Calculated properties

orthorhombic Cd₃AsAt₃ (Amm2, no. 38) | r2SCAN+rVV10 | formation enthalpy -0.37 eV/atom
tetragonal TaSrNaS₄ (I-4, no. 82) | r2SCANh | formation enthalpy -1.57 eV/atom
hexagonal Cr₃N (P6₃22, no. 182) | PBEsol | formation enthalpy -0.37 eV/atom
tetragonal Pd₅Mn₂Ge (P4/mmm, no. 123) | PBE | formation enthalpy -0.30 eV/atom
hexagonal InPtY (P-62m, no. 189) | r²SCAN | formation enthalpy -1.13 eV/atom
trigonal SnCa₂I₆ (P-3m1, no. 164) | r2SCAN+rVV10 | formation enthalpy -1.41 eV/atom
monoclinic LaTlSiS₄ (P2₁/m, no. 11) | r2SCAN+rVV10 | formation enthalpy -1.42 eV/atom
tetragonal ZrUBe₂N₄ (I-4, no. 82) | r²SCAN | formation enthalpy -1.09 eV/atom
Al2B2P2O11 (C2) | r²SCAN | formation enthalpy -2.71 eV/atom
cubic FeMn₂O₄ (Fd-3m, no. 227) | r²SCAN | formation enthalpy -1.93 eV/atom
double perovskite BiLaSr₂O₆ | r²SCAN | formation enthalpy -2.59 eV/atom
monoclinic Fe₃Ni₂F₁₂ (C2/m, no. 12) | r2SCAN+U | formation enthalpy -2.44 eV/atom